First-principles data

1. O vacancy in a stack of amorphous HfO$_{2}$ sandwiched between TaN(001) electrodes, 9.1 Å from the electrode's outer plane at interface 1, in the amorphous HfO2, at a site bonded to 4 Hf, 8.0×10¹³ per cm²: DFT (r2SCAN) (remark: one site in one model; not checked against measurements) ΔE$_{f}$ at the gate-electrode Fermi level, O$_{2}$ molecules as reference 6.32 eV, energy cost of moving oxygen from this site to an interstitial site deep in the electrode (negative when favourable) 5.29 eV, energy change on transferring O from this site to a pre-existing N vacancy in the gate metal (negative if favorable) 4.40 eV, ΔE(O: this site → nearer interface), negative if favorable 1.02 eV
2. gas-phase reaction Al(CH3)ClF → AlCl + CH3F: rev-vdW-DF2//PBE0-D3(BJ) (remark: not checked against measurements) reaction enthalpy at 298 K 320.6 kJ/mol
3. bare W(110), inhibitor layer of pyrrole (bound by pyrrole → C4H4N* + ½ H2), 1.48 nm² cell: r2SCAN+rVV10 (remark: this method missed its lab check on layers' densities and losses; the full layer is unfavourable at 200 °C and 100 Pa) differential reaction energy per molecule between coverages of 4 and 4.7 nm⁻² -0.25 eV, differential reaction energy per molecule between coverages of 4.7 and 5.4 nm⁻² 1.19 eV
4. GaN, (Vac$_{\mathrm{Ga}}$–O$_{\mathrm{N}}$) defect complex, charge -1, spin 1/2, about C1 symmetry, nucleus: Ga with 4 N at 1.92 to 1.95 Å, 1.93 Å from the atom with the most spin: PBEsol on HSE06 geometries ⁶⁹Ga quadrupolar coupling constant C$_{Q}$ -10.2 MHz, net spin within the atom's Voronoi cell 0.001 electrons
5. OH-covered a-InGaZnO$_{4}$ with 6.9 OH nm⁻², reaction O-H* + SiH3(NiPr2) → O-SiH3* + HNiPr2 (first ligand exchange), 1.16 nm² cell: r2SCAN+rVV10 (remark: not checked against measurements; one patch of a glass that a learned potential made) E$_{ads}$ before reaction (negative = bound) -0.96 eV, energy change on going from the separated reactants to the separated products -0.77 eV, reaction energy at the most stable site found, from separated reactants to separated products -0.92 eV
6. amorphous HfO$_{2}$ film surface with an areal OH density of 6.7/nm², reaction AsH3 → AsH2* + H*, 1.19 nm² cell, gas at 10 Pa: transition-state theory on optB88-vdW//r2SCAN+rVV10 (remark: r2SCAN+rVV10 missed its lab check on sticking probabilities; one patch of a glass that a learned potential made; with estimated vibrations) log10 of the first-order rate constant for reaction of the adsorbed species, in s⁻¹, at 250 °C -6.5
7. amorphous phase of In-Ga-Zn-O with 2:1:1 cation stoichiometry, In atom (bonded to 6 O at 2.14 to 2.29 Å), defect-free, quenched sample 5: HSE06 on r2SCAN geometries (remark: such values missed their lab check, which had only other elements; a learned potential made the glass; the sign means little, as η is near 1) ¹¹⁵In quadrupolar coupling constant C_Q 97 MHz
8. RuAl (Pm$\bar{3}$m, No. 221), off-center B on the Ru site: PBEsol + defect scattering theory (remark: not checked against measurements) dρ_0/dc (c → 0) 9.46 μΩ cm per at.%
9. slab model of the monoclinic Hf$_{0.5}$Zr$_{0.5}$O$_{2}$ (111) surface (P21/c, free-standing, 2 cation layers), Hf and Zr in alternate planes, in-plane lattice relaxed, with areas as cut, bare: r2SCAN+rVV10 (remark: not checked against measurements; the film left that phase as it relaxed, and what it became depends on the search) surface excess energy per unit area relative to the parent crystal, averaged over both sides 1.100 J m-2, energy difference E − E$_{m}$ (m: bulk monoclinic P21/c phase) 840.5 meV per cation, absolute electrostatic potential energy difference between the vacuum regions on either side of the slab 0.00 eV
10. Σ3 (55-1)/(117)[1-10] asymmetric tilt grain boundary in rock-salt HfN: PBEsol + Landauer transport (remark: the same calculation in r2SCAN missed its lab check on pure metals' clean boundaries) RA product 1.72 fΩ m², 1 − T̄ for electrons incident from the (55$\bar{1}$) grain (T̄ = mean transmission probability) 67.1 %, 1 − T̄ for electrons incident from the (117) grain (T̄ = mean transmission probability) 64.8 %, areal Landauer conductance 0.3826 ×10¹⁵ S/m²
11. gaseous Rh(Me-amd)2⁺, singlet, cation of: bis(N,N'-dimethylacetamidinato)rhodium: ωB97X-D3(BJ) (remark: a ground state's spin is unsure) E$_{ZPE}$ 7.186 eV
12. gas-phase dissociation InMe(NCO) → In(NCO) + CH3: PBE0-D3(BJ)//ωB97X-D3(BJ) (remark: not checked against measurements) BDE(0 K) 0.67 eV
13. Ta(110) with Ga in a quarter of its top layer: r2SCAN+rVV10 (remark: the added element's arrangement is assumed) electron work function 4.50 eV
14. gaseous SiMe2(SiH3), name: dimethyl(silyl)silicon: B2GP-PLYP-D3(BJ)//ωB97X-D3(BJ) (remark: not checked against measurements) ionisation energy (vertical) 7.31 eV, adiabatic ionisation potential (AIP) 6.46 eV, vertical electron affinity 0.62 eV, AEA 1.26 eV, anion vertical electron detachment energy (VEDE) 1.85 eV
15. reaction SnCl$_{3}$(NC$_{4}$H$_{8}$)⁺(g) → SnCl$_{2}$(NC$_{4}$H$_{8}$)(g) + Cl⁺(g), ligand: pyrrolidino: ωB97M-V//ωB97X-D3(BJ) (remark: not checked against measurements; the ion is at best metastable) energy change on dissociation at 0 K 8.17 eV
16. wurtzite AlN carrying Be on the cation sublattice at 2.08% site occupancy and O on the anion sublattice at 2.08% site occupancy, stress-free, one quasi-random Al47BeN47O cell: DFT (r2SCAN) (remark: the same calculation in HSE06 missed its lab check) theoretical band gap E$_{g}$ (counting any defect levels) 4.87 eV